ordered Sn0.75Si0.25C [P-43m] was studied in LAK, where its average electron effective mass equals 1.24 m0.

Li4NF [I4_1/a] was studied in DFT (PBE) (remark: doubtful), where its hole effective mass (harmonic mean over directions) equals 4.289 m0.

Within DFT-LDA, B4N3P [R-3m] is found to have a volume of 11 Å³ per atom.

the dicesium selenide(001) surface [Pnma] (5.3 Å film) was studied in DFT-LDA, where its ionization potential (IP) equals 2.4 eV.